Simulation summary

crystal  space group  functional  real relative permittivity (n² − k²) at 633 nm  imaginary part of the dielectric function at 633 nm
CsEuS₂  #194  r²SCAN+rVV10  4.2  1.6
ordered Ta₀.₅Nb₀.₅Al  #123  r2SCAN  -6.7  19
SrMg₆Ga₄  #187  r2SCAN  -5.1  36
SrCuSi₂  #62  r2SCAN  6.7  14
RhPdGe2  P21/m  r2SCAN  7.8  20
SrCaRh₂Zn  #44  r2SCAN  -0.15  13
Cr₂Co₃Ir₃  #187  r2SCAN  -0.76  47
Mg₄Au₂In  #166  r2SCAN  -18  26
Sc₂NiAl₃  #194  r2SCAN  1.3  22
Ca₃PdIn₃Si₂  #189  r2SCAN  6.7  26
Ag₄AuZn₈  #25  r2SCAN  -19  27
Sr₆PdPt  #148  r2SCAN  -7.8  6.8